Q: What does the study of adsorption in HSE06+D4 (starting from r²SCAN+rVV10's structures) give for the (1 0 2) facet of stannite SnZnAg<sub>2</sub>Te<sub>4</sub> (slab: large)?
A: The adsorption energy E<sub>ads</sub> of CO calculated using HSE06 with the D4 dispersion correction is -0.34 eV.

Q: What does DFT-r2SCAN give for the (105) surface of CoPt4 (I4/mmm)?
A: The surface energy is 1.70 J m-2.

Task: estimate the r²SCAN+rVV10 result for the (1 0 0) facet of monoclinic silver bismuth telluride Ag<sub>3</sub>BiTe<sub>4</sub> (No. 10) (remark: perhaps lowered by a distortion).
Answer: surface energy 0.38 J m-2

Q: What does DFT-r2SCAN give for a neutral vacancy on the O sublattice in tetragonal tricalcium aluminate (No. 139)?
A: The change in total cell magnetization due to one vacancy is 0.00 Bohr magnetons.

Task: estimate the DFT-r2SCAN result for orthorhombic Ti<sub>2</sub>GeO<sub>6</sub> (No. 72).
Answer: total magnetic moment per atom 0.00 μB/atom

Task: estimate the DFT-r2SCAN result for Sr4Ca11AgO16 (I4/mmm).
Answer: mean atomic volume 14.7 Å³ per atom

Q: What does r²SCANh give for tetragonal Al<sub>8</sub>Ga<sub>7</sub>Ag<sub>16</sub>LuS<sub>32</sub> (No. 82)?
A: The mean atomic volume is 21.6 Å³ per atom.

Task: estimate the r²SCAN+rVV10 result for the (111) surface of Mg3As2 (Ia-3).
Answer: surface energy 0.69 J m-2